Calculated properties

1. CaS2O6, Sc-on-Ca substitution (ScCa) in a sheet, substitution level 1/4: r2SCAN E_vac − E_VBM 3.0 eV
2. Na2PdCl6 (space group R-3), sheet, 4 layers: rSCAN E_vac − E_VBM 8.2 eV
3. NaCdSbS3 (space group C2/c), (110) surface, 8.5 Å film: HSE06 E_vac − E_VBM 5.2 eV
4. ZrBrCl (space group R3m), sheet, 3 layers: BEEF-vdW (remark: doubtful) E_vac − E_VBM 4.5 eV
5. monoclinic Ag2HgSiSe3Te(010) surface (space group Cm, No. 8), 4.2-Å-thick slab: vdW-DF2 E_vac − E_VBM 5.4 eV
6. TiRhAs, (110) film, about 8 Å thick (on the ordered crystal's own axes): r2SCAN E_vac − E_VBM 4.1 eV
7. monoclinic HfZrSSe3 (space group Cm, No. 8), nanosheet, layer number N = 1: HSE06+D3 E_vac − E_VBM 6.3 eV
8. tetragonal CaWO4(100) surface (space group I41/amd, No. 141), 11.0-Å-thick slab: HISS E_vac − E_VBM 9.4 eV
9. rhombohedral CoOsF6(11-20) surface (space group R-3, No. 148), 13.0-Å-thick slab: r2SCAN+rVV10 E_vac − E_VBM 6.6 eV
10. monoclinic Hf3Se4Te2 (space group C2/m, No. 12), nanosheet, 2 ML: HSE06+D3 E_vac − E_VBM 5.4 eV
11. orthorhombic Sc2InN3(010) surface (space group Pmmn, No. 59), 9.1-Å-thick slab: HSE06 E_vac − E_VBM 4.4 eV
12. HgGaTeI, Ge substituting for Ga in a sheet, 1 in 9: HISS (remark: doubtful) E_vac − E_VBM 4.6 eV